Computed values

Formula  Space group  Case  Theory  Remark  Result
SiIOC(CH3)(CHC(CH3)(O)) adsorbed on Co/Si-terminated CoSi(100)  -  -  RPBE//rev-vdW-DF2  the same calculation in rev-vdW-DF2 missed its lab check; close to its periodic image, so may depend on the cell's size  formation energy (against CH4(g), H2O(g), SiH4(g), HI(g) and H2(g)) 4.61 eV
SiH2Cl2* on Mo(110)  -  -  rev-vdW-DF2  this method missed its lab check on binding energies; some starts fell apart, so it may be short-lived  harmonic free energy of adsorption at 10 Pa (200 °C) -1.36 eV; harmonic free energy of adsorption at 10 Pa (300 °C) -1.11 eV; harmonic free energy of adsorption at 10 Pa (400 °C) -0.86 eV
Si(111) whose top-layer Si atoms each carry one H  -  etch step (*Si)GeCl3 + H(g) → *Si• + GeHCl3(g) (H• breaking the last Ge-Si back bond, from the Ge side), 1.15 nm² cell  HSE06-D3(BJ)//r²SCAN+rVV10  not checked against measurements; its electronic state is in doubt  reaction energy (from the separated reactants to the adsorbed products, before desorption) -0.75 eV; desorption energy of the gaseous product 0.49 eV
glassy MgSiO3  -  reaction Mg-O + H2O → Mg-OH + H-O of one molecule with one Mg-O bond, at one 1.97 Å bond picked for a low transition state and for a low product, with the attacked Mg bonded to 4 O, and the leaving O to 1 Si and 2 Mg at angles of 91° and 141° to the bond  transition-state theory on r²SCAN+rVV10  not checked against measurements; a learned potential made the glass; other bonds change too; rough, as the saddle's unstable mode wasn't resolved; the attacked bond doesn't fully break; a higher saddle may lie on the way; no tunnelling or back reaction  log10 of the prefactor in s⁻¹ (including the zero-point term, 25 °C) 12.9; log10 of the prefactor in s⁻¹ (including the zero-point term, 400 °C) 12.8; log10 of the prefactor in s⁻¹ (including the zero-point term, 900 °C) 12.8
OH⁻ formation from TiF(OH)3 by gas-phase DEA with loss of neutral TiF(OH)2  -  -  B2GP-PLYP-D3(BJ)//ωB97X-D3(BJ)  not checked against measurements  thermochemical threshold energy at 0 K 2.80 eV
α-cristobalite SiO2(101) with 4.9 OCH3 per nm²  -  recoil ejection of CH3 from the surface, kick along the outward normal to the group CH3 as a whole, which has 1 C-O bond to the surface and whose C lies 1.02 Å below the highest atom, 1.63 nm² cell at 0 K  r²SCAN molecular dynamics  not checked against measurements; the threshold for a recoil of one of its atoms alone could be quite different  threshold recoil energy 6.03 eV; ratio of the threshold recoil energy to the frozen-atom removal energy 1.34
Ir  Fm-3m  O trapped at a vacancy, O next to 3 Ir, including the vacancy's formation, O taken from H2O with release of H2  r²SCAN+rVV10 on rescaled r²SCAN geometries  not checked against measurements  solution energy (without zero-point energy) 4.38 eV; solution energy (with zero-point energy from r2SCAN) 4.17 eV
initially clean anatase TiO2(101) after adsorption of 7.8 HBr/nm²  -  1.16 nm² cell  r²SCAN+rVV10  a rebuilt layer, which a real surface needn't reach; from a provisional projection  mean Br-Ti ICOHP (added Br bonded to 1 Ti) -3.71 eV; mean Br-Ti bond order ICOBI (added Br bonded to 1 Ti) 0.86